Calculated properties

| formula | symmetry | system | experimental value | method | remark | result |
|---|---|---|---|---|---|---|
| trigonal ReNb2ZrS8 | P3m1, trigonal | -1.6% (0001) biaxial strain | - | vdW-DF | - | electronic DOS in a window of about ±0.4 eV centered on the Fermi energy 0.616 states/eV per atom |
| AlBN$_{2}$ | Pc, monoclinic | +1% axial strain in the [001] direction | - | G0W0+BSE | - | real part of the complex refractive index at 589 nm with excitonic effects 2.229 |
| Bi$_{3}$Mn$_{6}$SSe$_{2}$ | C2/m, monoclinic | - | - | PBEsol | not the ground state | magnetic moment 1.8 μ_B/atom |
| F$_{6}$Li$_{2}$Te | P-31m, trigonal | - | - | HSE06+BSE | - | binding energy E$_{bind}$ of the lowest momentum-direct exciton 1.593 eV; first bright exciton energy E$_{X}$ 3.997 eV; real part of the complex refractive index at 589 nm with excitonic effects 1.770 |
| B$_{8}$BaCaNb$_{2}$ | Immm, orthorhombic | - | - | r²SCAN | - | a-axis length 3.118 Å; b-axis length 5.408 Å; unit cell dimension c 16.05 Å; theoretical density 5.518 g/cm^3; average nearest-neighbor distance 2.086 Å |
| SrCa3Te2S2 | Cmmm | - | - | r²SCAN | - | conduction-band effective mass 0.36 m0 |
| CaNbO$_{3}$ | I4/mcm, tetragonal | - | - | r²SCAN | - | theoretical density 4.862 g/cm^3; average nearest-neighbor distance 2.112 Å; a-axis length 5.536 Å; unit cell dimension c 8.066 Å; avg. NN distance at the Ca site (12 neighbors) 2.812 Å |
| RuCuGaAl | F-43m | on the lattice of RuPdGaAl | - | HSE06 | - | electronic DOS in a window of about ±0.2 eV centered on the Fermi energy 0.348 states/eV per atom; mean Fermi speed 8.217 10⁵ m/s |
| Au$_{3}$CdMg$_{2}$Zn$_{2}$ | Immm, orthorhombic | - | - | HSE06 | - | lowest optical phonon frequency at Γ (imaginary shown as negative) 39.59 1/cm |
| GeReSr | P4/nmm, tetragonal | - | - | PBEsol | doubtful | volume 24 Å^3/atom |
| C$_{4}$Si$_{3}$Ti | P-4m2, tetragonal | - | - | r²SCAN | - | computed direct gap E$_{g}$,dir 1.644 eV |
| GaAl2N3 | I4/mmm | -0.8% biaxial strain in the (001) plane | - | PBEsol | - | volume 9 Å^3/atom |
| AsBiPSbTi$_{4}$ | P2/m, monoclinic | +1.5% isotropic strain within the (001) plane | - | HISS+SOC | - | computed bandgap energy 0.0 eV |
| RbMoF6 | R-3, no. 148 | - | - | r2SCAN+rVV10 | - | volume 15 Å^3/atom |
| CoB | P-6m2 | - | - | r²SCAN | - | lowest optical phonon frequency at Γ (imaginary shown as negative) 535.9 1/cm |
| AlCuPd$_{2}$ | Cmmm, orthorhombic | - | - | PBEsol | - | enthalpy of formation -0.6 eV atom⁻¹ |
| AuCu$_{2}$Zn | P4/mmm, tetragonal | - | - | PET-OMat-S (machine-learned potential) | - | lowest optical phonon frequency at Γ (imaginary shown as negative) 94.39 1/cm |
| P$_{2}$PdPtY$_{2}$ | P-6m2, hexagonal | - | - | mBEEF | - | electronic DOS in a window of about ±0.2 eV centered on the Fermi energy 0.381 states/eV per atom |
| GeRh$_{2}$Zn | P4/mmm, tetragonal | - | - | HSE12s | - | computed bandgap energy 0.0 eV |
| WC-type NbN | P-6m2 | -2% biaxial strain in the (10-10) plane | unstrained NbN (phase not stated): electron–phonon coupling constant 0.95 (femtosecond pump-probe reflectivity) | PBEsol | doubtful | electron-phonon coupling parameter 0.106; electron mean free path (EMFP) at room temperature 21.89 nm |
| AuSbSn | F-43m, cubic | - | - | PBEsol+D3 | - | C$_{44}$ 8.71 GPa; Poisson's ratio from the Hill-averaged bulk and shear moduli 0.420; longitudinal sound velocity v$_{l}$ (polycrystalline) 3.256 km s⁻¹; transverse elastic wave velocity in the polycrystal 1.212 km s⁻¹; Debye temperature derived from elastic moduli 140.4 K |
| NaBa2AgBr6 | R3 | - | - | PET-OMat-S (machine-learned potential) | - | enthalpy of formation -1.8 eV atom⁻¹ |
| HfNb2N | P4/nmm | +3% biaxial strain in the (001) plane | - | HSE06 | - | E$_{strained}$ − E$_{unstrained}$ 22.37 meV per atom; direction-averaged in-plane stress σ$_{ip}$ (positive for tension) 7.981 GPa |
| full-Heusler Co$_{2}$GeTi | - | keeping the TiCo$_{2}$Si lattice | - | PBEsol | - | computed bandgap energy 0.0 eV |